{"compound": "MoSi2-type Ti2Zn", "space_group": "I4/mmm", "method": "r²SCAN+SOC", "electronic density of states near the Fermi level (within about 0.4 eV) [states/eV per atom]": 0.778}
{"compound": "tetragonal V2Pt3Zn intermetallic", "space_group": "P4/mmm", "method": "AM05", "electronic density of states near the Fermi level (within about 0.4 eV) [states/eV per atom]": 0.693}
{"compound": "orthorhombic Zr2Ta3Al intermetallic", "space_group": "Cmmm", "method": "GGA-PBEsol", "electronic density of states near the Fermi level (within about 0.4 eV) [states/eV per atom]": 1.145, "arithmetic mean of the Voigt and Reuss shear moduli [GPa]": 34.52, "Young's modulus (Voigt–Reuss–Hill average) [GPa]": 96.15, "frequency of the highest optical mode at Γ in the computed cell [cm⁻¹]": 313.0, "VRH Poisson's ratio": 0.393, "longitudinal sound speed in the polycrystalline material [km/s]": 4.181}
{"compound": "tetragonal LaTaNbRu3 intermetallic", "space_group": "I4/mmm", "method": "GGA-PBEsol", "electronic density of states near the Fermi level (within about 0.4 eV) [states/eV per atom]": 0.648, "arithmetic mean of the Voigt and Reuss shear moduli [GPa]": 67.48, "Young's modulus (Voigt–Reuss–Hill average) [GPa]": 178.8, "frequency of the highest optical mode at Γ in the computed cell [cm⁻¹]": 239.7, "VRH Poisson's ratio": 0.325, "longitudinal sound speed in the polycrystalline material [km/s]": 4.792}
{"compound": "tetragonal hafnium titanium gallium antimonide (Hf3TiGa4Sb4)", "space_group": "I4mm", "method": "GGA-PBEsol", "electronic density of states near the Fermi level (within about 0.4 eV) [states/eV per atom]": 0.718, "arithmetic mean of the Voigt and Reuss shear moduli [GPa]": 45.61, "Young's modulus (Voigt–Reuss–Hill average) [GPa]": 118.7, "frequency of the highest optical mode at Γ in the computed cell [cm⁻¹]": 219.8, "mixing energy relative to TiGaSb and HfGaSb in the P4/nmm structure [meV atom⁻¹]": 7.691, "VRH Poisson's ratio": 0.301}
{"compound": "NbVF6", "space_group": "I4/mmm", "system": "+4.5% biaxial strain in the (001) plane, other dimensions held", "method": "GGA-PBEsol", "electronic density of states near the Fermi level (within about 0.4 eV) [states/eV per atom]": 0.488, "frequency of the highest optical mode at Γ in the computed cell [cm⁻¹]": 533.0, "highest spin moment of any atom [μ_B]": 2.106, "strain energy per atom [meV atom⁻¹]": 44.45, "mean in-plane stress (negative in compression) [GPa]": 8.799}
{"compound": "monoclinic La6As2SbP3", "space_group": "C2/m", "method": "GGA-PBEsol", "electronic density of states near the Fermi level (within about 0.4 eV) [states/eV per atom]": 0.214, "arithmetic mean of the Voigt and Reuss shear moduli [GPa]": 41.11, "Young's modulus (Voigt–Reuss–Hill average) [GPa]": 103.4, "frequency of the highest optical mode at Γ in the computed cell [cm⁻¹]": 236.8, "VRH Poisson's ratio": 0.258, "longitudinal sound speed in the polycrystalline material [km/s]": 4.645}
{"compound": "CoIrGe2", "space_group": "Pmn21", "method": "DFT-LDA", "electronic density of states near the Fermi level (within about 0.4 eV) [states/eV per atom]": 0.768}
{"compound": "hexagonal iron gallium silicide (Fe3GaSi2)", "space_group": "P6/mmm", "system": "+1.6% biaxial strain in (0001), no Poisson relaxation", "method": "TM", "electronic density of states near the Fermi level (within about 0.4 eV) [states/eV per atom]": 0.469, "highest spin moment of any atom [μ_B]": 1.667}
{"compound": "trigonal ordered PtSe1.2Te0.8", "space_group": "P3m1", "system": "under an applied pressure of 1 GPa", "method": "rVV10", "electronic density of states near the Fermi level (within about 0.4 eV) [states/eV per atom]": 0.362}
{"compound": "orthorhombic Rh2IrCu3 intermetallic", "space_group": "Amm2", "method": "DFT-LDA", "electronic density of states near the Fermi level (within about 0.4 eV) [states/eV per atom]": 1.121}
{"compound": "orthorhombic zirconium molybdenum sulfide (ZrMoS4)", "space_group": "Pmmn", "system": "+1.2% uniaxial deformation along [100]", "method": "r²SCAN+D3(BJ)", "electronic density of states near the Fermi level (within about 0.4 eV) [states/eV per atom]": 0.548, "strain energy per atom [meV atom⁻¹]": 1.516, "axial stress under uniaxial loading (tensile positive) [GPa]": 1.719}
{"compound": "monoclinic Hf2ScCu3Al6 intermetallic", "space_group": "C2/m", "method": "GGA-PBEsol", "electronic density of states near the Fermi level (within about 0.4 eV) [states/eV per atom]": 0.406, "arithmetic mean of the Voigt and Reuss shear moduli [GPa]": 77.27, "Young's modulus (Voigt–Reuss–Hill average) [GPa]": 189.4, "frequency of the highest optical mode at Γ in the computed cell [cm⁻¹]": 388.3, "mixing energy relative to HfCuAl2 and ScCuAl2 in the P4/mmm structure [meV atom⁻¹]": -3.063, "VRH Poisson's ratio": 0.226}
{"compound": "WAl", "space_group": "P4/nmm", "method": "GW (G₀W₀@PBE)", "electronic density of states near the Fermi level (within about 0.4 eV) [states/eV per atom]": 0.470}
{"compound": "EuSn2", "space_group": "P-3m1", "method": "HISS", "remark": "doubtful: it relaxed to a cell whose proportions differ from the given one's by over 8%", "electronic density of states near the Fermi level (within about 0.4 eV) [states/eV per atom]": 0.086, "spin polarization near the Fermi level [%]": 30.87, "highest spin moment of any atom [μ_B]": 7.006}
{"compound": "trigonal nickel indium antimonide (Ni9In2Sb)", "space_group": "P-3m1", "method": "AM05", "electronic density of states near the Fermi level (within about 0.4 eV) [states/eV per atom]": 1.100, "spin polarization near the Fermi level [%]": -3.91, "highest spin moment of any atom [μ_B]": 0.036}